DFT results

| crystal | space group | system | functional | remark | result |
|---|---|---|---|---|---|
| Ni replacing Al at the Σ9 (221) symmetric tilt boundary about [1-10] in CsCl-type NiAl | - | on an Al site 0.2 Å from the boundary plane, one antisite atom per 0.74 nm² | r2SCAN meta-GGA | not checked against measurements | solute binding energy relative to a substitutional site in bulk NiAl, negative if bound -0.28 eV |
| bare Ru(0001) | - | reaction AlCl3 → AlCl2* + Cl* at a full inhibitor layer of (dimethylamino)trimethylsilane (bound by SiMe3(NMe2) → SiC5H14N* + ½ H2; 1.9 per nm²), 1.57 nm² cell | optB88-vdW//r²SCAN+rVV10 | not checked against measurements; the inhibitors move aside, over an unknown barrier | final-state energy with products adsorbed, relative to reactants at infinite separation -1.85 eV |
| reaction MoH2Cp2(g) + Si2H6(g) → MoSi2(s) + CpH(g) + 5/2 C2H2(g) + 7/2 H2(g) | - | - | ωB97M(2) with measured sublimation enthalpies and rev-vdW-DF2's formation energy of the solid | the same calculation in ωB97M-V missed its lab check | ΔH(298 K) of reaction 2.95 eV |
| surface reaction SiFI2(ads) → SiI2(ads) + F(ads) on C49-TiSi2(021) with Si termination (lattice parameters a < c < b) | - | - | optB88-vdW//rev-vdW-DF2 | not checked against measurements; an adsorbate has partly split | ΔrE for separately adsorbed species -0.15 eV |
| non-crystalline In–Ga–Zn oxide with [In]:[Ga]:[Zn] = 5:1:3 | - | In atom (bonded to 6 O; 3.84 Å from the defect) at an O vacancy holding one H (charge -1; as H on metal; the missing O was bonded to 1 Ga and 2 Zn; nearest metals In at 1.6 Å, In at 1.8 Å, Zn at 1.9 Å, Zn at 3.5 Å and In at 3.6 Å) | HSE06 on r²SCAN geometries | such values missed their lab check, which had only other elements; a learned potential made the glass; it may ionize in a larger cell; metals trap two of the electrons, and in HSE06 such forms are almost never as stable as charge +1 | nuclear quadrupole interaction constant C_Q(¹¹⁵In) -215 MHz |
| bare W(110) | - | N atom (in C6H17N3Si; bonded to 2 C and Si, and to W of the surface; N-C 1.47 to 1.48 Å, N-Si 1.85 Å, N-surface W 2.31 Å) of reacted SiH(NMe2)3 (split into C6H18N3Si (on W) and H (on W)), coverage 0.88 per nm² | r²SCAN ΔSCF on r²SCAN+rVV10 geometries | not checked against measurements; other products may be lower | shift in nitrogen 1s binding energy from that of nitrogen bonded to 2 C and Si in tris(dimethylamino)silane vapour, on adding the work function of the surface without the adsorbate 0.27 eV; initial-state part of the N 1s shift (relative to N bonded to 2 C and Si in gaseous SiH(NMe2)3, after adding the adsorbate-free surface's work function) 2.77 eV; final-state (screening) part of the N 1s shift (relative to N bonded to 2 C and Si in gaseous SiH(NMe2)3, after adding the adsorbate-free surface's work function) -2.50 eV |
| a-InGaZnO4 at a low density of 5.53 g/cm³ | - | In atom (bonded to 5 O; to 4 O without the defect; 3.14 Å from the defect) at interstitial H (charge -1; as a hydroxyl; nearest metals In at 2.5 Å, Ga at 2.5 Å, Ga at 2.6 Å, Zn at 2.6 Å and In at 3.1 Å) | LAK on r²SCAN geometries | such values missed their lab check, which had only other elements; a learned potential made the glass; metals trap two of the electrons, and in HSE06 such forms are almost never as stable as charge +1; includes a lasting rearrangement of the glass | nuclear quadrupole interaction constant C_Q(¹¹⁵In) -186 MHz |
| periclase (magnesium oxide) | - | F_O defect, BTE-RTA, T = 300 K, q = +1, n_def = 1e20 cm⁻³, carrier-phonon scattering not included | PBEsol (partly with r²SCAN force constants) + T-matrix and Boltzmann transport | the same calculation in r2SCAN missed its lab check on dopants that give free carriers; the defect's scattering is probably a little low | ν at 50% cumulative κL 6.1 THz; phonon mean free path Λ corresponding to a normalized cumulative thermal conductivity of 50% 35 nm |
| beta-Si3N4 | P63/m | interstitial Si, in its lowest form at each charge | HSE06 hybrid DFT | not checked against measurements | charge-state transition level (+2/+1) referenced to the VBM 2.19 eV; pressure dependence of the (+2/+1) level above EV, d(ET − EV)/dP 0 meV/GPa; pressure coefficient of the depth of the (+2/+1) charge transition level below the conduction band edge 13 meV/GPa |
| SiI2N(C(CH3)(NCH3))(CH3) adsorbed on Ru/Si-terminated CsCl-type RuSi(110) | - | - | rev-vdW-DF2 | - | longest Si-I bond length in the adsorbate 2.83 Å |
| amorphous SiO2 surface bearing 4.1 OH groups per nm² | - | reaction O-H* + O-BCl2* → (O)2BCl* + HCl (later ligand exchange; following O-H* + BCl3 → O-BCl2* + HCl; the grafted B is bonded to one O and one OH of the surface), 1.45 nm² supercell | ωB97M-V//r²SCAN+rVV10 with a CCSD(T) cluster correction | r2SCAN+rVV10 missed its lab check on barriers; one patch of a glass that a learned potential made | forward reaction barrier, Ea,fwd 0.67 eV; reverse barrier from the adsorbed products 1.03 eV |
| single-layer BN stacked on polar single-layer In2Te3 with the α-In2Se3 structure | - | √3×√3 on 1×1 cells, rotated by 30°, the polar layer strained to fit, the polar layer's dipole towards BN, which lies on its fourfold side | r²SCAN+rVV10 | not checked against measurements | valence band maximum relative to the vacuum above (at 0.29 of the way from Γ to M in the supercell's folded zone) -4.640 eV; fraction of the VBM probability density in layer 1 from the bottom 100 %; fraction of the VBM probability density in layer 2 from the bottom 0.00 %; conduction band minimum relative to the vacuum above (at M in the supercell's folded zone) -3.632 eV; contribution of layer 1 from the bottom to the conduction band minimum 100 %; contribution of layer 2 from the bottom to the conduction band minimum 0.00 % |